We ran spin-polarised G0W0 from HSE06 (with PBE+U's spin-orbit coupling added) on α-manganese monoselenide in Fm-3m, No. 225 (start: HSE06) and found that its HSE06+G0W0 band gap with spin-orbit coupling is 2.59 eV, its conduction-band-edge exchange splitting ΔEex (G₀W₀/HSE06 + SOC) is 0.00 eV and its HSE06+G0W0+SOC energy of the lowest empty d level relative to the conduction band minimum is 0.44 eV.
We ran spin-polarised G0W0 from HSE06 (with PBE+U's spin-orbit coupling added) on inverse spinel nickel manganite in Imma, No. 74 (start: HSE06) and found that its HSE06+G0W0 band gap with spin-orbit coupling is 1.81 eV, its conduction-band-edge exchange splitting ΔEex (G₀W₀/HSE06 + SOC) is 0.91 eV and its HSE06+G0W0+SOC energy of the lowest empty d level relative to the conduction band minimum is 0.00 eV.
We ran spin-polarised G0W0 from HSE06 (with PBE+U's spin-orbit coupling added) on CdMn2O3 in Cc (start: HSE06) and found that its HSE06+G0W0 band gap with spin-orbit coupling is 1.81 eV, its conduction-band-edge exchange splitting ΔEex (G₀W₀/HSE06 + SOC) is 0.00 eV and its HSE06+G0W0+SOC energy of the lowest empty d level relative to the conduction band minimum is 4.78 eV.
We ran spin-polarised G0W0 from HSE06 (with PBE+U's spin-orbit coupling added) on fluorite-type manganous fluoride (start: HSE06) and found that its HSE06+G0W0 band gap with spin-orbit coupling is 7.51 eV, its conduction-band-edge exchange splitting ΔEex (G₀W₀/HSE06 + SOC) is 0.00 eV and its HSE06+G0W0+SOC energy of the lowest empty d level relative to the conduction band minimum is 2.72 eV.
We ran spin-polarised G0W0 from HSE06 (with PBE+U's spin-orbit coupling added) on delafossite AgCrO2 in R-3m (start: HSE06) and found that its HSE06+G0W0 band gap with spin-orbit coupling is 3.42 eV, its conduction-band-edge exchange splitting ΔEex (G₀W₀/HSE06 + SOC) is 0.00 eV and its HSE06+G0W0+SOC energy of the lowest empty d level relative to the conduction band minimum is 0.24 eV.
We ran spin-polarised G0W0 from HSE06 (with PBE+U's spin-orbit coupling added) on KCrSe2 in R-3m (start: HSE06) and found that its HSE06+G0W0 band gap with spin-orbit coupling is 2.19 eV, its conduction-band-edge exchange splitting ΔEex (G₀W₀/HSE06 + SOC) is 0.77 eV and its HSE06+G0W0+SOC energy of the lowest empty d level relative to the conduction band minimum is 0.00 eV.
We ran spin-polarised G0W0 from HSE06 (with PBE+U's spin-orbit coupling added) on CrAsO4 (chromic arsenate) in I41md, No. 109 (start: HSE06) and found that its HSE06+G0W0 band gap with spin-orbit coupling is 2.60 eV, its conduction-band-edge exchange splitting ΔEex (G₀W₀/HSE06 + SOC) is 0.00 eV and its HSE06+G0W0+SOC energy of the lowest empty d level relative to the conduction band minimum is 2.44 eV.
We ran spin-polarised G0W0 from HSE06 (with PBE+U's spin-orbit coupling added) on VInF3 in R-3, No. 148 (start: HSE06) and found that its HSE06+G0W0 band gap with spin-orbit coupling is 3.03 eV and its conduction-band-edge exchange splitting ΔEex (G₀W₀/HSE06 + SOC) is 0.00 eV.
When rhombohedral ferric fluoride in R-3c, No. 167 (start: HSE06) is calculated with spin-polarised G0W0 from HSE06 (with PBE+U's spin-orbit coupling added), the HSE06+G0W0 band gap with spin-orbit coupling is 7.95 eV, the conduction-band-edge exchange splitting ΔEex (G₀W₀/HSE06 + SOC) is 0.00 eV and the HSE06+G0W0+SOC energy of the lowest empty d level relative to the conduction band minimum is 0.00 eV.
We ran spin-polarised G0W0 from HSE06 (with PBEsol+U's spin-orbit coupling added) on KCrF3 in I4/mcm (start: HSE06) and found that its HSE06+G0W0 band gap with spin-orbit coupling is 5.38 eV, its conduction-band-edge exchange splitting ΔEex (G₀W₀/HSE06 + SOC) is 0.00 eV and its HSE06+G0W0+SOC energy of the lowest empty d level relative to the conduction band minimum is 1.10 eV.
When Ni2Ag3F7 in Cm, No. 8 (start: HSE06) is calculated with spin-polarised G0W0 from HSE06 (with PBE+U's spin-orbit coupling added), the HSE06+G0W0 band gap with spin-orbit coupling is 4.56 eV, the conduction-band-edge exchange splitting ΔEex (G₀W₀/HSE06 + SOC) is 0.00 eV and the HSE06+G0W0+SOC energy of the lowest empty d level relative to the conduction band minimum is 2.51 eV.
We ran spin-polarised G0W0 from HSE06 (with PBE+U's spin-orbit coupling added) on Mn2K3P2F in I4/mmm, No. 139 (start: HSE06) and found that its HSE06+G0W0 band gap with spin-orbit coupling is 1.62 eV, its conduction-band-edge exchange splitting ΔEex (G₀W₀/HSE06 + SOC) is 0.00 eV and its HSE06+G0W0+SOC energy of the lowest empty d level relative to the conduction band minimum is 0.77 eV.
When MnAgF3 in R-3, No. 148 (start: HSE06) is calculated with spin-polarised G0W0 from HSE06 (with PBE+U's spin-orbit coupling added), the HSE06+G0W0 band gap with spin-orbit coupling is 4.63 eV and the conduction-band-edge exchange splitting ΔEex (G₀W₀/HSE06 + SOC) is 0.29 eV.
When MnFeO3 in P-1 (start: HSE06) is calculated with spin-polarised G0W0 from HSE06 (with PBE+U's spin-orbit coupling added), the HSE06+G0W0 band gap with spin-orbit coupling is 2.40 eV, the conduction-band-edge exchange splitting ΔEex (G₀W₀/HSE06 + SOC) is 1.90 eV and the HSE06+G0W0+SOC energy of the lowest empty d level relative to the conduction band minimum is 0.00 eV.
We ran spin-polarised G0W0 from HSE06 (with PBEsol+U's spin-orbit coupling added) on MnSiN2 (manganese silicon nitride) in Pna21, No. 33 (start: HSE06) and found that its HSE06+G0W0 band gap with spin-orbit coupling is 4.28 eV, its conduction-band-edge exchange splitting ΔEex (G₀W₀/HSE06 + SOC) is 0.00 eV and its HSE06+G0W0+SOC energy of the lowest empty d level relative to the conduction band minimum is 0.51 eV.
We ran spin-polarised G0W0 from HSE06 (with PBE+U's spin-orbit coupling added) on FeCdF4 in I41/a, No. 88 (start: HSE06) and found that its HSE06+G0W0 band gap with spin-orbit coupling is 4.02 eV, its conduction-band-edge exchange splitting ΔEex (G₀W₀/HSE06 + SOC) is 0.00 eV and its HSE06+G0W0+SOC energy of the lowest empty d level relative to the conduction band minimum is 2.66 eV.